Relaxed structures from a DFT study of Al(C2H5) adsorbed on Al-terminated D023-ZrAl3(110)

They can include metastable forms and reference structures, such as a clean host or a free molecule. Learned potentials proposed many of the starting structures, and made any amorphous part.

A slab (Al67C2H5Zr18), relaxed in rev-vdW-DF2 with the first 48 atoms held:
92
Lattice="12.1265 0 0 -0.2084 12.1247 0 0 0 27.5" pbc="T T F"
Al 6.063 0 6
Al 0.993 1.01 6
Al 8.05 2.021 6
Al 2.979 3.031 6
Al 10.036 4.042 6
Al 4.966 5.052 6
Al -0.104 6.062 6
Al 6.952 7.073 6
Al 1.882 8.083 6
Al 8.938 9.094 6
Al 3.869 10.104 6
Al 10.925 11.114 6
Al 3.529 0.505 7.417
Zr 10.662 1.439 7.417
Zr 5.437 2.602 7.417
Al 0.444 3.537 7.417
Al 7.502 4.546 7.417
Zr 2.508 5.481 7.417
Zr 9.41 6.644 7.417
Al 4.416 7.579 7.417
Al 11.474 8.588 7.417
Zr 6.481 9.523 7.417
Zr 1.256 10.685 7.417
Al 8.389 11.62 7.417
Al 6.063 0 8.834
Al 0.993 1.01 8.834
Al 8.05 2.021 8.834
Al 2.979 3.031 8.834
Al 10.036 4.042 8.834
Al 4.966 5.052 8.834
Al -0.104 6.062 8.834
Al 6.952 7.073 8.834
Al 1.882 8.083 8.834
Al 8.938 9.094 8.834
Al 3.869 10.104 8.834
Al 10.925 11.114 8.834
Zr 3.451 0.581 10.25
Al 10.584 1.516 10.25
Al 5.515 2.525 10.25
Zr 0.522 3.46 10.25
Zr 7.423 4.623 10.25
Al 2.43 5.558 10.25
Al 9.488 6.567 10.25
Zr 4.495 7.502 10.25
Zr 11.396 8.665 10.25
Al 6.403 9.599 10.25
Al 1.334 10.608 10.25
Zr 8.467 11.543 10.25
Al 6.073 0.002 11.589
Al 8.047 2.009 11.587
Al 10.032 4.038 11.588
Al 12.021 6.064 11.588
Al 1.88 8.084 11.588
Al 3.869 10.107 11.586
Al 1.002 1.024 11.716
Al 2.958 3.016 11.744
Al 4.978 5.071 11.737
Al 6.939 7.061 11.717
Al 8.952 9.105 11.723
Al 10.913 11.101 11.723
Zr 5.461 2.579 13.039
Zr 10.658 1.447 13.062
Zr 2.502 5.487 13.067
Zr 9.417 6.636 13.056
Zr 6.473 9.524 13.061
Zr 1.264 10.68 13.058
Al 3.453 0.559 13.339
Al 7.446 4.619 13.343
Al 0.483 3.488 13.367
Al 4.468 7.534 13.378
Al 11.41 8.652 13.411
Al 8.45 11.562 13.419
Al 8.098 2.033 14.234
Al 10.039 4.05 14.247
Al 12.019 6.067 14.245
Al 1.877 8.085 14.245
Al 3.859 10.097 14.245
Al 5.853 12.063 14.234
Al 1.014 1.039 14.559
Al 2.918 3.068 14.598
Al 4.936 5.093 14.586
Al 6.927 7.048 14.558
Al 8.95 9.098 14.552
Al 10.92 11.104 14.553
Al 5.484 2.389 15.73
H 6.911 0.26 17.596
H 7.891 1.733 17.672
C 5.724 2.11 17.675
C 6.96 1.269 18.037
H 4.806 1.636 18.065
H 5.775 3.102 18.157
H 7.065 1.145 19.126

A slab (Al67C2H5Zr18), relaxed in rev-vdW-DF2 with the first 48 atoms held:
92
Lattice="12.1265 0 0 -0.2084 12.1247 0 0 0 27.5" pbc="T T F"
Al 6.063 0 6
Al 0.993 1.01 6
Al 8.05 2.021 6
Al 2.979 3.031 6
Al 10.036 4.042 6
Al 4.966 5.052 6
Al -0.104 6.062 6
Al 6.952 7.073 6
Al 1.882 8.083 6
Al 8.938 9.094 6
Al 3.869 10.104 6
Al 10.925 11.114 6
Al 3.529 0.505 7.417
Zr 10.662 1.439 7.417
Zr 5.437 2.602 7.417
Al 0.444 3.537 7.417
Al 7.502 4.546 7.417
Zr 2.508 5.481 7.417
Zr 9.41 6.644 7.417
Al 4.416 7.579 7.417
Al 11.474 8.588 7.417
Zr 6.481 9.523 7.417
Zr 1.256 10.685 7.417
Al 8.389 11.62 7.417
Al 6.063 0 8.834
Al 0.993 1.01 8.834
Al 8.05 2.021 8.834
Al 2.979 3.031 8.834
Al 10.036 4.042 8.834
Al 4.966 5.052 8.834
Al -0.104 6.062 8.834
Al 6.952 7.073 8.834
Al 1.882 8.083 8.834
Al 8.938 9.094 8.834
Al 3.869 10.104 8.834
Al 10.925 11.114 8.834
Zr 3.451 0.581 10.25
Al 10.584 1.516 10.25
Al 5.515 2.525 10.25
Zr 0.522 3.46 10.25
Zr 7.423 4.623 10.25
Al 2.43 5.558 10.25
Al 9.488 6.567 10.25
Zr 4.495 7.502 10.25
Zr 11.396 8.665 10.25
Al 6.403 9.599 10.25
Al 1.334 10.608 10.25
Zr 8.467 11.543 10.25
Al 6.062 -0.001 11.589
Al 8.05 2.022 11.589
Al 10.03 4.046 11.59
Al 12.02 6.049 11.599
Al 1.895 8.085 11.599
Al 3.864 10.109 11.589
Al 1.011 1.01 11.731
Al 2.967 3.012 11.725
Al 4.984 5.065 11.726
Al 6.953 7.054 11.731
Al 8.951 9.106 11.725
Al 10.912 11.102 11.725
Al 11.512 8.55 12.979
Zr 10.659 1.44 13.061
Zr 5.452 2.587 13.053
Zr 2.503 5.485 13.055
Zr 9.442 6.649 13.108
Zr 6.48 9.525 13.061
Zr 1.251 10.652 13.109
Al 3.462 0.555 13.425
Al 0.52 3.456 13.405
Al 7.449 4.611 13.425
Al 4.498 7.504 13.405
Al 8.45 11.561 13.373
Al 6.069 0.001 14.244
Al 8.049 2.015 14.244
Al 10.047 4.021 14.244
Al 3.889 10.093 14.244
Al -0.063 6.017 14.269
Al 1.928 8.042 14.269
Al 2.981 3.017 14.547
Al 4.979 5.05 14.547
Al 0.999 1.034 14.565
Al 6.929 7.066 14.565
Al 8.896 9.123 14.597
Al 10.894 11.157 14.596
Al 11.394 8.667 15.538
H 0.555 6.281 17.376
H 1.739 7.594 17.385
C 11.783 8.281 17.459
C 0.764 7.279 17.793
H 10.82 7.952 17.887
H -0.126 9.265 17.91
H 0.888 7.161 18.881

A slab (Al67C2H5Zr18), relaxed in rev-vdW-DF2 with the first 48 atoms held:
92
Lattice="12.1265 0 0 -0.2084 12.1247 0 0 0 27.5" pbc="T T F"
Al 6.063 0 6
Al 0.993 1.01 6
Al 8.05 2.021 6
Al 2.979 3.031 6
Al 10.036 4.042 6
Al 4.966 5.052 6
Al -0.104 6.062 6
Al 6.952 7.073 6
Al 1.882 8.083 6
Al 8.938 9.094 6
Al 3.869 10.104 6
Al 10.925 11.114 6
Al 3.529 0.505 7.417
Zr 10.662 1.439 7.417
Zr 5.437 2.602 7.417
Al 0.444 3.537 7.417
Al 7.502 4.546 7.417
Zr 2.508 5.481 7.417
Zr 9.41 6.644 7.417
Al 4.416 7.579 7.417
Al 11.474 8.588 7.417
Zr 6.481 9.523 7.417
Zr 1.256 10.685 7.417
Al 8.389 11.62 7.417
Al 6.063 0 8.834
Al 0.993 1.01 8.834
Al 8.05 2.021 8.834
Al 2.979 3.031 8.834
Al 10.036 4.042 8.834
Al 4.966 5.052 8.834
Al -0.104 6.062 8.834
Al 6.952 7.073 8.834
Al 1.882 8.083 8.834
Al 8.938 9.094 8.834
Al 3.869 10.104 8.834
Al 10.925 11.114 8.834
Zr 3.451 0.581 10.25
Al 10.584 1.516 10.25
Al 5.515 2.525 10.25
Zr 0.522 3.46 10.25
Zr 7.423 4.623 10.25
Al 2.43 5.558 10.25
Al 9.488 6.567 10.25
Zr 4.495 7.502 10.25
Zr 11.396 8.665 10.25
Al 6.403 9.599 10.25
Al 1.334 10.608 10.25
Zr 8.467 11.543 10.25
Al 8.048 2.022 11.588
Al 10.033 4.043 11.588
Al -0.103 6.065 11.586
Al 1.892 8.086 11.589
Al 3.866 10.092 11.587
Al 5.851 12.121 11.588
Al 1.005 1.029 11.735
Al 2.966 3.019 11.717
Al 4.979 5.063 11.723
Al 6.94 7.059 11.723
Al 8.947 9.108 11.715
Al 10.904 11.099 11.745
Zr 1.28 10.662 13.039
Zr 10.656 1.446 13.066
Zr 5.444 2.594 13.056
Zr 2.5 5.481 13.06
Zr 9.418 6.638 13.058
Zr 6.475 9.53 13.062
Al 3.473 0.576 13.344
Al 11.398 8.642 13.341
Al 0.496 3.49 13.381
Al 7.437 4.61 13.411
Al 4.477 7.52 13.418
Al 8.425 11.572 13.363
Al 6.064 0.008 14.247
Al 8.046 2.026 14.246
Al 10.031 4.042 14.245
Al 12.013 6.053 14.245
Al 1.883 8.015 14.234
Al 3.911 10.117 14.235
Al 0.965 1.045 14.584
Al 2.955 3.005 14.558
Al 4.977 5.055 14.552
Al 6.946 7.063 14.553
Al 8.956 9.122 14.558
Al 10.853 11.156 14.599
Al 1.234 10.406 15.728
H 3.004 8.578 17.6
C 1.434 10.114 17.675
H 3.627 10.224 17.791
H 0.625 9.434 17.995
C 2.805 9.549 18.081
H 1.241 11.072 18.188
H 2.878 9.397 19.17

A slab (Al67C2H5Zr18), relaxed in rev-vdW-DF2 with the first 48 atoms held:
92
Lattice="12.1265 0 0 -0.2084 12.1247 0 0 0 27.5" pbc="T T F"
Al 6.063 0 6
Al 0.993 1.01 6
Al 8.05 2.021 6
Al 2.979 3.031 6
Al 10.036 4.042 6
Al 4.966 5.052 6
Al -0.104 6.062 6
Al 6.952 7.073 6
Al 1.882 8.083 6
Al 8.938 9.094 6
Al 3.869 10.104 6
Al 10.925 11.114 6
Al 3.529 0.505 7.417
Zr 10.662 1.439 7.417
Zr 5.437 2.602 7.417
Al 0.444 3.537 7.417
Al 7.502 4.546 7.417
Zr 2.508 5.481 7.417
Zr 9.41 6.644 7.417
Al 4.416 7.579 7.417
Al 11.474 8.588 7.417
Zr 6.481 9.523 7.417
Zr 1.256 10.685 7.417
Al 8.389 11.62 7.417
Al 6.063 0 8.834
Al 0.993 1.01 8.834
Al 8.05 2.021 8.834
Al 2.979 3.031 8.834
Al 10.036 4.042 8.834
Al 4.966 5.052 8.834
Al -0.104 6.062 8.834
Al 6.952 7.073 8.834
Al 1.882 8.083 8.834
Al 8.938 9.094 8.834
Al 3.869 10.104 8.834
Al 10.925 11.114 8.834
Zr 3.451 0.581 10.25
Al 10.584 1.516 10.25
Al 5.515 2.525 10.25
Zr 0.522 3.46 10.25
Zr 7.423 4.623 10.25
Al 2.43 5.558 10.25
Al 9.488 6.567 10.25
Zr 4.495 7.502 10.25
Zr 11.396 8.665 10.25
Al 6.403 9.599 10.25
Al 1.334 10.608 10.25
Zr 8.467 11.543 10.25
Al 8.051 2.019 11.588
Al 10.04 4.045 11.587
Al -0.101 6.074 11.592
Al 1.871 8.08 11.593
Al 3.866 10.101 11.587
Al 5.857 12.123 11.588
Al 1.007 1.021 11.716
Al 2.967 3.011 11.738
Al 4.986 5.066 11.738
Al 6.942 7.059 11.716
Al 8.95 9.107 11.723
Al 10.912 11.103 11.723
Zr 2.487 5.502 13.038
Zr 10.655 1.448 13.057
Zr 5.444 2.596 13.066
Zr 9.413 6.636 13.062
Zr 6.473 9.529 13.057
Zr 1.264 10.683 13.061
Al 0.498 3.466 13.339
Al 4.49 7.526 13.34
Al 3.478 0.547 13.376
Al 7.461 4.596 13.373
Al 11.416 8.645 13.417
Al 8.453 11.557 13.411
Al 8.052 2.016 14.246
Al 10.033 4.033 14.246
Al 11.969 6.055 14.244
Al 1.886 8.141 14.244
Al 3.877 10.109 14.246
Al 5.86 12.123 14.245
Al 1.019 1.034 14.558
Al 3.01 2.984 14.584
Al 5.02 5.02 14.584
Al 6.93 7.046 14.557
Al 8.944 9.104 14.551
Al 10.915 11.11 14.551
Al 2.395 5.639 15.73
C 2.324 5.739 17.704
H 1.282 5.541 18.012
H 2.524 6.786 17.994
H 3.09 3.733 18.167
H 4.338 4.989 18.154
C 3.291 4.785 18.425
H 3.211 4.875 19.52

A slab (Al67C2H5Zr18), relaxed in rev-vdW-DF2 with the first 48 atoms held:
92
Lattice="12.1265 0 0 -0.2084 12.1247 0 0 0 27.5" pbc="T T F"
Al 6.063 0 6
Al 0.993 1.01 6
Al 8.05 2.021 6
Al 2.979 3.031 6
Al 10.036 4.042 6
Al 4.966 5.052 6
Al -0.104 6.062 6
Al 6.952 7.073 6
Al 1.882 8.083 6
Al 8.938 9.094 6
Al 3.869 10.104 6
Al 10.925 11.114 6
Al 3.529 0.505 7.417
Zr 10.662 1.439 7.417
Zr 5.437 2.602 7.417
Al 0.444 3.537 7.417
Al 7.502 4.546 7.417
Zr 2.508 5.481 7.417
Zr 9.41 6.644 7.417
Al 4.416 7.579 7.417
Al 11.474 8.588 7.417
Zr 6.481 9.523 7.417
Zr 1.256 10.685 7.417
Al 8.389 11.62 7.417
Al 6.063 0 8.834
Al 0.993 1.01 8.834
Al 8.05 2.021 8.834
Al 2.979 3.031 8.834
Al 10.036 4.042 8.834
Al 4.966 5.052 8.834
Al -0.104 6.062 8.834
Al 6.952 7.073 8.834
Al 1.882 8.083 8.834
Al 8.938 9.094 8.834
Al 3.869 10.104 8.834
Al 10.925 11.114 8.834
Zr 3.451 0.581 10.25
Al 10.584 1.516 10.25
Al 5.515 2.525 10.25
Zr 0.522 3.46 10.25
Zr 7.423 4.623 10.25
Al 2.43 5.558 10.25
Al 9.488 6.567 10.25
Zr 4.495 7.502 10.25
Zr 11.396 8.665 10.25
Al 6.403 9.599 10.25
Al 1.334 10.608 10.25
Zr 8.467 11.543 10.25
Al 6.062 -0.001 11.589
Al 8.05 2.022 11.589
Al 10.03 4.047 11.59
Al -0.105 6.048 11.596
Al 1.897 8.085 11.598
Al 3.863 10.109 11.59
Al 1.011 1.009 11.731
Al 2.966 3.012 11.726
Al 4.985 5.065 11.725
Al 6.952 7.055 11.731
Al 8.951 9.106 11.724
Al 10.911 11.101 11.729
Al 11.515 8.537 12.978
Zr 10.659 1.445 13.059
Zr 5.452 2.587 13.053
Zr 2.504 5.487 13.057
Zr 9.44 6.649 13.104
Zr 6.482 9.526 13.061
Zr 1.247 10.65 13.116
Al 3.461 0.555 13.426
Al 0.52 3.459 13.403
Al 7.449 4.612 13.423
Al 4.503 7.504 13.405
Al 8.448 11.564 13.369
Al 6.069 0.001 14.244
Al 8.049 2.018 14.244
Al 10.047 4.026 14.245
Al 3.891 10.094 14.244
Al -0.062 6.016 14.268
Al 1.934 8.041 14.27
Al 2.982 3.019 14.546
Al 4.982 5.051 14.547
Al 0.998 1.041 14.563
Al 6.934 7.066 14.566
Al 8.904 9.125 14.594
Al 10.89 11.186 14.603
Al 11.427 8.735 15.531
H 10.851 6.215 17.405
C 11.78 8.203 17.423
H 0.692 7.843 17.503
H 9.752 7.511 17.895
C 10.795 7.162 17.967
H 11.724 9.138 18.008
H 10.995 6.931 19.026
